Calculated properties

Task: estimate the transition-state theory on rev-vdW-DF2//r²SCAN+rVV10 result for MoCl5 adsorbed on a full inhibitor layer of p-toluidine (bound by toluidine → C7H8N* + ½ H2; 2.0 per nm²), less one molecule per cell, on bare molybdenum(110) (1.54 nm² cell) (remark: not checked against measurements; with estimated vibrations).
Answer: kB T² d ln k_des/dT for molecular desorption at 400 °C 4.98 eV, log10 of the molecular desorption rate constant in s⁻¹ at 250 °C -29.9, log10 of the molecular desorption rate constant in s⁻¹ at 400 °C -19.2 and log10 of the molecular desorption rate constant in s⁻¹ at 550 °C -12.4

Task: estimate the RPBE at r²SCAN's lattice result for Li on Zn's site next to N on O's site in wurtzite ZnO (P63mc) (charge -1, C3v symmetry).
Answer: interatomic distance d_N–Zn from the defect N, averaged over 3 adjacent Zn atoms 1.911 Å and interatomic distance d_Li–O from the defect Li, averaged over 3 adjacent O atoms 1.899 Å